1. bare Rh(111), Cl atom (in Cl4W; bonded to W) of the adsorbed product of the step WCl5 → WCl4* + Cl*, coverage 1.01 per nm²: r2SCAN+rVV10 (remark: the product may have lower forms) Cl–W bond length 2.29 angstrom, height above the topmost non-hydrogen atom of the adsorbate-free surface 3.6 angstrom